Within r2SCAN+rVV10, rhombohedral Br8 In6 Mg1 (space group R-3, no. 148) is found to have a mean Bader charge (Mg) of 1.71 e, a mean Bader charge (In) of 0.71 e and a mean Bader charge (Br) of -0.75 e.
BaAgSb (space group R3m) was studied in r2SCAN+rVV10, where its mean Bader charge (Ba) equals 1.32 e, its mean Bader charge (Ag) equals -0.36 e and its mean Bader charge (Sb) equals -0.96 e.
Within r2SCAN, hexagonal C2 In1 S1 Y4 (space group P-6m2, no. 187) is found to have a mean Bader charge (Y) of 1.80 e, a mean Bader charge (In) of -1.11 e, a mean Bader charge (C) of -2.31 e and a mean Bader charge (S) of -1.46 e.
Within r2SCAN, BaNiRuP2 (space group I-4m2) is found to have a mean Bader charge (Ba) of 1.30 e, a mean Bader charge (Ni) of 0.15 e, a mean Bader charge (Ru) of -0.07 e and a mean Bader charge (P) of -0.69 e.
monoclinic Ag2 As3 Se6 (space group C2/m, no. 12) was studied in r2SCAN, where its mean Bader charge (Ag) equals 0.41 e, its mean Bader charge (As) equals 0.62 e and its mean Bader charge (Se) equals -0.45 e.
Within r2SCAN+rVV10, Na2Sc2PaSe6 (space group C2/m) is found to have a mean Bader charge (Na) of 0.86 e, a mean Bader charge (Sc) of 1.81 e, a mean Bader charge (Pa) of 2.10 e and a mean Bader charge (Se) of -1.24 e.
monoclinic C6H3N3O2S (space group P21/c, no. 14) was studied in r2SCAN+rVV10, where its mean Bader charge (C) equals 0.23 e, its mean Bader charge (H) equals 0.13 e, its mean Bader charge (O) equals -0.49 e, its mean Bader charge (N) equals -0.77 e and its mean Bader charge (S) equals 1.52 e.
orthorhombic Au1 Rh2 Zn3 (space group Cmmm, no. 65) was studied in r2SCAN, where its mean Bader charge (Rh) equals -0.49 e, its mean Bader charge (Au) equals -0.57 e and its mean Bader charge (Zn) equals 0.51 e.
Within r2SCAN, tetragonal Al4 Ni1 Rh3 (space group P4/mmm, no. 123) is found to have a mean Bader charge (Ni) of -1.69 e, a mean Bader charge (Rh) of -2.13 e and a mean Bader charge (Al) of 2.02 e.
Within r2SCAN+rVV10, trigonal Cs1 I6 Sn1 Y1 (space group P312, no. 149) is found to have a mean Bader charge (Cs) of 0.84 e, a mean Bader charge (Y) of 1.98 e, a mean Bader charge (Sn) of 1.01 e and a mean Bader charge (I) of -0.64 e.
Within r2SCAN+U, CeScO3 (space group Pnma) is found to have a mean Bader charge (Ce) of 2.12 e, a mean Bader charge (Sc) of 2.07 e and a mean Bader charge (O) of -1.40 e.
Within r2SCAN, trigonal Mg2 Zr7 (space group P-31m, no. 162) is found to have a mean Bader charge (Mg) of 1.24 e and a mean Bader charge (Zr) of -0.36 e.